Calculated properties

Calculations on the (101) face of tetragonal TaPt (P4/mmm) (18.4-Å-thick slab) with r2SCAN yield a γ_surf of 2.41 J/m².
Calculations on the (001) face of orthorhombic ZrPdSb (Pnma) (15.8-Å-thick slab) with PET-OMAD-S (machine-learned potential) yield a γ_surf of 1.50 J/m².
With PBEsol, we obtain for the (110) surface of TiSe (Pnma) (4.5 Å film) a γ_surf of 1.23 J/m².
With mBEEF, we obtain for the (100) surface of CrRh8 (I4/mmm) (8.0 Å film) (remark: doubtful: it includes the strain energy of another functional's geometry) a γ_surf of 2.42 J/m².
With r2SCAN+D3(BJ)-ATM, we obtain for the (100) face of monoclinic LiBaGaP2 (C2/m) (21.6-Å-thick slab) (remark: doubtful: it includes the strain energy of another functional's geometry) a γ_surf of 1.09 J/m².
With r2SCAN+SOC, we obtain for the (110) surface of YSc4 (I4/mmm) (7.0 Å film) a γ_surf of 1.15 J/m².
With TM, we obtain for the (111) face of cubic Cs2PoI6 (Fm-3m) (20.3-Å-thick slab) a γ_surf of 0.09 J/m².
With HSE06, we obtain for the (001) face of monoclinic Ba2Mg2ScBi4 (C2/m) (21.6-Å-thick slab) (remark: doubtful: it includes the strain energy of another functional's geometry) a γ_surf of 0.41 J/m².
With LDA, we obtain for the (110) face of tetragonal Ag4Zn5Al (P4/mmm) (3.9-Å-thick slab) (remark: doubtful: it includes the strain energy of another functional's geometry) a γ_surf of 1.20 J/m².
Calculations on the (010) surface of La3Mn2N5 (Immm) (3.7 Å film) with PET-OMat-S (machine-learned potential) (remark: not the ground state) yield a γ_surf of 1.07 J/m².
With HISS+SOC, we obtain for the (100) face of tetragonal Tl2HgSnTe4 (I-42m) (8.4-Å-thick slab) (remark: doubtful: it includes the strain energy of another functional's geometry) a γ_surf of 0.13 J/m².
With HSE06, we obtain for the (101) face of tetragonal Ca5Ag4Zn (P4/mmm) (14.3-Å-thick slab) (remark: doubtful: it includes the strain energy of another functional's geometry) a γ_surf of 0.76 J/m².
Calculations on the (110) face of tetragonal HfTa4Ir5 (P4/mmm) (8.1-Å-thick slab) with PBEsol yield a γ_surf of 2.97 J/m².
Calculations on the (100) face of orthorhombic Ag2SnS2Te (Cmc21) (18.4-Å-thick slab) with SevenNet-0 (machine-learned potential) yield a γ_surf of 0.12 J/m².
With HISS, we obtain for the (101) surface of CaLa2Pd2 (P4/mbm) (12.7 Å film) (remark: doubtful: it includes the strain energy of another functional's geometry) a γ_surf of 0.95 J/m².
Calculations on the (001) face of monoclinic nickel metasilicate (C2/c) (7.3-Å-thick slab) with PET-OMat-S (machine-learned potential) (remark: doubtful: the cells may differ in a second way, such as a distortion that only some of them made, so their differences needn't come from the stated change) yield a γ_surf of 1.24 J/m².
Calculations on the (100) face of monoclinic W3Al8 (C2/m) (13.4-Å-thick slab) with HSE03 (remark: doubtful: it includes the strain energy of another functional's geometry) yield a γ_surf of 2.57 J/m².
Calculations on the (010) face of triclinic Ta10Nb3 (P-1) (5.4-Å-thick slab) with r2SCAN yield a γ_surf of 2.98 J/m².
With rev-vdW-DF2, we obtain for the (11-20) face of rhombohedral LaPtPdIn (R3m) (6.9-Å-thick slab) (remark: doubtful: it includes the strain energy of another functional's geometry) a γ_surf of 1.24 J/m².
Calculations on the (11-20) surface of TaWMo2C4 (P3m1) (5.8 Å film) with vdW-DF3-opt2 (remark: doubtful: it includes the strain energy of another functional's geometry) yield a γ_surf of 3.67 J/m².
With r2SCAN, we obtain for the (11-20) surface of CoCuAl5 (R3m) (5.6 Å film) a γ_surf of 1.28 J/m².
Calculations on the (001) surface of La2Au4Ag3 (Fmmm) (21.7 Å film) with HSE12 (remark: doubtful: it includes the strain energy of another functional's geometry) yield a γ_surf of 0.84 J/m².
With r2SCAN, we obtain for the (001) face of monoclinic Ti2Te (C2/m) (9.4-Å-thick slab) a γ_surf of 0.52 J/m².
Calculations on the (11-20) face of rhombohedral BaSrSeTe (R3m) (7.0-Å-thick slab) with WC (remark: doubtful: it includes the strain energy of another functional's geometry) yield a γ_surf of 0.66 J/m².